Computed values

FrHO (space group Cmc21) was studied in HSE06, where its calculated band gap equals 4.32 eV.
Within r2SCAN, ZrTi6Sn4 (space group R-3m) is found to have a calculated band gap of 0.00 eV.
half-Heusler GeNiTi was studied in HSE06, where its calculated band gap equals 0.86 eV.
Within HSE03, the (110) surface of Au8Ge (space group I4/mmm) (18.5 Å film) is found to have a calculated band gap of 0.00 eV.